First-principles data

RPBE ΔSCF on r2SCAN+rVV10 geometries gives an S atom (in C4H9S; bonded to C, and to 2 Si of the surface) of reacted BuSH (split into C4H9S (on Si) and H (on Si)) on bare NiSi(010), in the setting Pnma, whose b is the shortest axis (coverage 0.89 per nm²) (remark: not checked against measurements; the thin slab distorts; the surface is metastable, as it has a lower form; other products may be lower) a core-level S 2p3/2 binding-energy shift (relative to S bonded to H and C in gaseous BuSH, after adding the adsorbate-free surface's work function) of -1.74 eV.

DD-PBE0 on HSE06 geometries gives S on O's site next to S on O's site in monoclinic HfO2 [P21/c] (charge +1, spin 1/2, on the O site with 3 Hf at a mean 2.08 Å and the O site with 3 Hf at a mean 2.08 Å, about C1 symmetry, nucleus: Hf with 6 O at 2.04 to 2.26 Å and 1 S at 2.60 Å, 2.6 Å from the atom with the most spin) (remark: this charge is never the stable one) a net spin on the atom (in its Voronoi cell) of -0.001 electrons.

HSE06 on r2SCAN geometries gives Nb-substituted cubic SrTiO3 (Pm-3m) ([Nb] = 2.1×10²¹ cm⁻³, 12.5% of Ti sites) (periodic charge-neutral doping, pristine r2SCAN lattice constants, SOC not included) (remark: not checked against measurements; forms that distort the whole host were lower) a number of free electrons per dopant of 1.

r2SCAN on r2SCAN+rVV10 geometries predicts that intact adsorbed Hf(NEtMe)4 on bare (100)-oriented silicon surface with asymmetric dimers in a primitive (2×2) pattern (surface concentration Γ = 0.42 nm⁻²) has a shift of the vacuum level by the adsorbate (relative to the adsorbate-free surface) of -1.00 eV.